Crystal & System & Functional & Remark & Result \\
\hline
Co(CH2CHCH2)(CO)2 on Si-terminated CoSi2(111) & - & RPBE//rev-vdW-DF2 & the same calculation in rev-vdW-DF2 missed its lab check; some starts fell apart, so it may be short-lived & reaction energy to form it from solid cobalt and gaseous CH4, H2O and H2 7.34 eV \\
a-In-Ga-Zn-O (In:Ga:Zn = 1:4:1) containing an O_i defect & at a site where it rests at charge 0 as a peroxide ion, with O bonded to Ga at 1.84 Å, Zn at 2.04 Å, and O bonded to In at 2.22 Å, Ga at 2.28 Å, Fermi level at the conduction band minimum, against ½O2 & HISS & a learned potential made the glass; not checked against measurements, and a related check on crystals missed; a single hole may be bound too weakly; one site in one model; includes a lasting rearrangement of the glass; a lower form of another sort isn't counted & formation energy in charge state -1 -0.11 eV \\
CHCHCHC/Rh(111) adsorption system & - & RPBE//rev-vdW-DF2 & the same calculation in rev-vdW-DF2 missed its lab check & ΔE_form (ref. CH4(g) and H2(g)) 5.26 eV \\
interstitial H near the interface of amorphous SiO2 on amorphous InGaZnO4 & 4.0 Å into the amorphous InGaZnO4 from interface 2, bonded to 1 O at charge +1, bonded to 1 Ga at charge -1, Fermi level at the VBM of amorphous InGaZnO4, against H2 molecules & r²SCAN & one site in one model; its depth differs with its charge; not checked against measurements & defect formation energy in charge state +1 -2.29 eV \\
cyclo[CH(SiCl2)CHCHCHCH] adsorbed on Si-terminated ZrSi2(021) (axes c < a < b) & - & rev-vdW-DF2 & this method missed its lab check & E_form using HCl, SiH4, CH4 and H2 gases as references 2.85 eV \\
oxygen vacancy (V_O) in the vicinity of the Al2O3/GaN(0001) interface & depth 4.8 Å in a-Al2O3 from interface 1 with the Ga face (0001) of GaN, site with 3 Al neighbours, E_F = E_V(GaN), referenced to isolated O2 molecules & HSE & one site in one model; not checked against measurements & defect formation energy in charge state 0 6.10 eV \\
Al(dmap)I adsorbed on Al/Ni-terminated NiAl(110) & dmap: 1-dimethylamino-2-propoxide & RPBE//rev-vdW-DF2 & the same calculation in rev-vdW-DF2 missed its lab check & formation energy (against Al(s), CH4(g), H2O(g), NH3(g), HI(g) and H2(g)) 2.85 eV \\
a-In-Ga-Zn-O (In:Ga:Zn = 2:1:1) containing an F_i defect & site occupied as fluoride at defect charge -1, F shared by two Zn cations 1.96 and 2.03 Å away, electron chemical potential at the CBM, ½F2 reference state & HISS & a learned potential made the glass; not checked against measurements; one site in one model & formation energy in charge state -1 -3.62 eV \\
COH/W(110) adsorption system & - & optB88-vdW//rev-vdW-DF2 & the same calculation in rev-vdW-DF2 missed its lab check & formation energy relative to CH4(g), H2O(g) and H2(g) 0.70 eV \\
N adatom on Ru(0001) precovered with 5.9 N atoms per nm² & A = 1.02 nm² & rev-vdW-DF2 & this method missed its lab check on clean surfaces & ΔE_form (ref. NH3(g) and H2(g)) 0.69 eV; ΔΔE_ads vs. clean surface (positive = weaker binding) 1.06 eV \\
a-In-Ga-Zn-O (In:Ga:Zn = 5:1:6) containing an O_i defect & at a site where it rests at charge 0 as a peroxide ion, with O bonded to In at 2.20 Å, In at 2.28 Å, In at 2.55 Å, and O bonded to In at 2.23 Å, In at 2.28 Å, Zn at 2.40 Å, Fermi level at the conduction band minimum, against ½O2 & HISS & a learned potential made the glass; not checked against measurements, and a related check on crystals missed; one site in one model; includes a lasting rearrangement of the glass & formation energy in charge state -2 -1.71 eV \\
adsorbed CH3C(CH3)CH3 on Hf/N-terminated HfN(100) & - & r²SCAN+rVV10//rev-vdW-DF2 & the same calculation in rev-vdW-DF2 missed its lab check; the program warned about an electronic state & ΔE_form (ref. CH4(g) and H2(g)) 1.71 eV \\
an interstitial N2 molecule in amorphous In-Ga-Zn oxide (In:Ga:Zn = 1:1:2) & at a site beside a void where it rests at charge 0 as an N2 molecule, with N bonded to no metal, and N bonded to In at 2.57 Å, Fermi level at the conduction band minimum, against N2 gas & r²SCAN & a learned potential made the glass; not checked against measurements; without dispersion; one site in one model & formation energy in charge state 0 0.84 eV \\
CH3CNHCH2 adsorbed at the Ni-terminated (100) face of δ-Ni2Si, with axes b < a < c & - & RPBE//rev-vdW-DF2 & the same calculation in rev-vdW-DF2 missed its lab check & formation energy relative to CH4(g), NH3(g) and H2(g) 3.93 eV \\
Mo(CO)4/Mo(321) adsorption system & - & r²SCAN+rVV10//rev-vdW-DF2 & the same calculation in rev-vdW-DF2 missed its lab check & reaction energy to form it from solid molybdenum and gaseous CH4, H2O and H2 3.35 eV \\
absorbed moisture (a single H2O, molecular or as two -OH groups) in amorphous indium-gallium-zinc oxide with a metal atom ratio of 1:3:2 & at a site beside a void where it rests at charge 0 as two hydroxyls, with O bonded to Zn at 1.94 Å, In at 2.14 Å, Zn at 2.39 Å, and O bonded to Zn at 2.04 Å, In at 2.18 Å, In at 2.42 Å, Fermi level at the conduction band minimum, against water vapour & r²SCAN & a learned potential made the glass; not checked against measurements, and a related check on crystals missed; without dispersion; one site in one model & formation energy in charge state 0 -1.06 eV \\
V_O in a-In-Ga-Zn-O (In:Ga:Zn = 3:1:2) & mean over sites, Fermi level at the conduction band minimum, against ½O2 & HSE06 (relaxed in HSE06) & a learned potential made the glass; not checked against measurements; some of its traps are shallow in r2SCAN, and may ionise in a larger cell & formation energy in charge state 0 3.27 eV \\
N on O's site in amorphous In-Ga-Zn oxide (In:Ga:Zn = 1:2:1) & at an O site originally bonded to Ga at 1.82 Å, Ga at 1.90 Å, In at 2.20 Å, Fermi level at the conduction band minimum, against ½N2 and ½O2 & DD-PBE0 & a learned potential made the glass; not checked against measurements, and a related check on crystals missed; a single hole may be bound too weakly; one site in one model & formation energy in charge state 0 4.75 eV \\
Ti(CH3C(CH3)O) bound to the mixed N–Ti termination of TiN(100) & - & RPBE//rev-vdW-DF2 & the same calculation in rev-vdW-DF2 missed its lab check & reaction energy to form it from solid titanium and gaseous CH4, H2O and H2 3.77 eV \\
interstitial molecular N2 in amorphous In-Ga-Zn-O with In:Ga:Zn of 3:1:1 & site next to a void, relaxing at q = 0 to an N2 molecule with no N–metal bonds, Fermi level at the CBM, referenced to gas-phase N2 & HSE06 (relaxed in HSE06) & a learned potential made the glass; not checked against measurements; without dispersion; one site in one model & formation energy in charge state 0 0.40 eV \\
interstitial hydrogen in amorphous indium zinc oxide (In:Zn = 2:1) & O of the OH group coordinated to 2 In + 1 Zn, avg. of 10 sites, ε_F at CBM, vs. 1/2 H2 & HSE & a learned potential made the glass; not checked against measurements & formation energy in charge state +1 -1.20 eV \\
adsorbed Ni(CH3NC(CH2)NCH3) fragment on the Si-terminated (111) facet of NiSi2 & - & optB88-vdW//rev-vdW-DF2 & the same calculation in rev-vdW-DF2 missed its lab check; some starts fell apart, so it may be short-lived & reaction energy to form it from solid nickel and gaseous CH4, NH3 and H2 3.46 eV \\
single F-for-O substitution in an amorphous oxide with cation composition In:Ga:Zn = 1:3:6 & O site whose first shell was Zn at 1.93, 1.98, 2.00 and 2.11 Å, electron chemical potential at the CBM, atomic chemical potentials set by ½F2 and ½O2 & r²SCAN & a learned potential made the glass; not checked against measurements; one site in one model & formation energy in charge state +1 -0.85 eV \\
one added water molecule (whole or as two hydroxyls) in amorphous In-Ga oxide (In:Ga = 1:5) & at a site beside a void where it rests at charge 0 as two hydroxyls, with O bonded to Ga at 1.92 Å, Ga at 2.02 Å, and O bonded to In at 2.18 Å, In at 2.21 Å, Fermi level at the conduction band minimum, against water vapour & DD-PBE0 & a learned potential made the glass; not checked against measurements, and a related check on crystals missed; without dispersion; one site in one model & formation energy in charge state 0 -1.21 eV \\
Al(CH3CH(CH2)CH3)2Cp adsorbed on Al-terminated γ-TiAl(110) & - & optB88-vdW//rev-vdW-DF2 & the same calculation in rev-vdW-DF2 missed its lab check; some starts fell apart, so it may be short-lived & formation energy E_f with respect to Al(CH3CH(CH2)CH3)2Cp(g) -0.96 eV; formation energy relative to Al(s), CH4(g) and H2(g) 9.70 eV \\
CCHCHC on the Si/Ti-terminated C54 TiSi2(131) surface (a < b < c setting) & - & rev-vdW-DF2 & this method missed its lab check & ΔE_form (ref. CH4(g) and H2(g)) 4.26 eV \\
atomic O adsorbed on Ir(111) precovered with 5.8 O per nm² & 1.03 nm² cell & optB88-vdW//rev-vdW-DF2 & the same calculation in rev-vdW-DF2 missed its lab check on clean surfaces & ΔE_form (ref. H2O(g) and H2(g)) 0.82 eV; ΔΔE_ads vs. clean surface (positive = weaker binding) 0.42 eV \\
substitutional F at the O site in amorphous InGaZnO4 quenched at 270 K/ps & substituting for O that had bonds to Ga (1.84 Å), Zn (2.05 and 2.18 Å) and In (2.14 Å), n-type limit (E_F at CBM), ½F2 and ½O2 reservoirs & HSE06 (relaxed in HSE06) & a learned potential made the glass; not checked against measurements; one site in one model & formation energy in charge state +1 -0.35 eV; formation energy in charge state -1 1.16 eV \\
Ni(PF3) adsorbed on the (010) surface of NiSi with mixed Ni/Si termination (lattice parameters b < a < c) & - & rev-vdW-DF2 & this method missed its lab check & reaction energy to form it from solid nickel and gaseous HF, PH3 and H2 -3.32 eV \\
interstitial fluorine in amorphous indium gallium oxide (In:Ga = 1:2) & site occupied as fluoride at defect charge -1, F shared by two Ga cations 2.01 and 2.05 Å away, electron chemical potential at the CBM, ½F2 reference state & HSE06 (relaxed in HSE06) & a learned potential made the glass; not checked against measurements; one site in one model & formation energy in charge state -1 -3.27 eV \\
CH2C(C)CH2 on N-terminated ε-TaN(10-11) & - & RPBE//rev-vdW-DF2 & the same calculation in rev-vdW-DF2 missed its lab check & ΔE_form (ref. CH4(g) and H2(g)) 4.59 eV \\
Al(C2H5) on Al-terminated Al3Ti(110) & - & r²SCAN+rVV10//rev-vdW-DF2 & the same calculation in rev-vdW-DF2 missed its lab check & formation energy relative to Al(s), CH4(g) and H2(g) 0.84 eV \\